When HfSiAs (P4/nmm) is calculated with DFT-PBEsol, the resistivity ρ at 300 K is 16.6 μΩ·cm.
When ZnAuPS4 (I-4) (temperature: 300, doping: 19) is calculated with DFT-r2SCAN, the theoretical band gap of the band structure used (negative for band overlap) is 2.14 eV.